formula; case; theory; remark; result
bare (0001) surface of α-Al₂O₃; "I atom (bonded to Al of the surface; one of 2 alike) of reacted SiH2I2 (split into SiH (on O), H (on Al) and 2 × I (on Al)), coverage = 0.73/nm2"; HSE06 ΔSCF on r2SCAN+rVV10 geometries; "its lab check passed, but had no case like this; other products may be lower"; core-level I 3d5/2 binding energy (from the vacuum level of the adsorbate-free surface, calibrated to one measured line) 623.65 eV
SiO₂(101) (α-cristobalite, single SiOH: 4.9 nm⁻²); "I atom (in HfI3; bonded to Hf; accepting an H bond from O; one of 3 alike) of the adsorbed product of the step O-H* + HfI4 → O-HfI3* + HI, coverage = 0.61/nm2"; PBEsol ΔSCF on r2SCAN+rVV10 geometries; "its lab check passed, but had no case like this; the product may have lower forms"; core-level I 3d5/2 binding energy (from the vacuum level of the adsorbate-free surface, calibrated to one measured line) 625.33 eV
bare Si(100), with buckled dimers (p(2×2)); "I atom (in I3Ti; bonded to Ti) of reacted TiI4 (split into I3Ti (on Si) and I (on Si)), coverage 0.85 per nm²"; PBEsol ΔSCF on r2SCAN+rVV10 geometries; "its lab check passed, but had no case like this; other products may be lower; less sure, as electrons probably drifted into a level that the hole pulls down"; core-level I 3d5/2 binding energy (from the vacuum level of the adsorbate-free surface, calibrated to one measured line) 624.58 eV
Ru(0001)-(2×2) with 0.25 ML of O in hcp sites; "I atom (bonded to 3 Ru of the surface; one of 3 alike) of reacted TiI4 (split into ITi (on O and Ru) and 3 × I (on Ru)), coverage = 0.99/nm2"; PBEsol ΔSCF on r2SCAN+rVV10 geometries; "its lab check passed, but had no case like this; other products may be lower"; core-level I 3d5/2 binding energy (from the Fermi level, calibrated to one measured line) 619.79 eV
clean surface of InGaZnO₄ in the amorphous phase; "I atom (in H2ISi; bonded to Si) of reacted SiH2I2 (split into H2ISi (on O) and I (on Zn)), coverage = 0.86/nm2"; PBEsol ΔSCF on r2SCAN+rVV10 geometries; "its lab check passed, but had no case like this; one small patch, and a learned potential made the glass; other products may be lower"; core-level I 3d5/2 binding energy (from the vacuum level of the adsorbate-free surface, calibrated to one measured line) 625.88 eV
hydroxylated monoclinic HfO₂ (1̄11) facet with 2.3 terminal OH and 2.3 μ-OH groups per nm²; "I atom (in HfI3; bonded to Hf) of the adsorbed product of the step O-H* + HfI4 → O-HfI3* + HI, coverage = 0.76/nm2"; r2SCAN ΔSCF on r2SCAN+rVV10 geometries; "its lab check passed, but had no case like this; the product may have lower forms"; core-level I 3d5/2 binding energy (from the vacuum level of the adsorbate-free surface, calibrated to one measured line) 624.05 eV
(111) surface of iridium with 25% of its fcc hollows occupied by oxygen in a 2×2 superstructure; I atom (bonded to 3 Ir of the surface) of reacted SiH2I2 (split into HISi (on Ir and O), OH (with O from the slab, with no bond to the surface) and I (on Ir)), coverage = 0.98/nm2; PBEsol ΔSCF on r2SCAN+rVV10 geometries; "its lab check passed, but had no case like this; other products may be lower"; core-level I 3d5/2 binding energy (from the Fermi level, calibrated to one measured line) 619.49 eV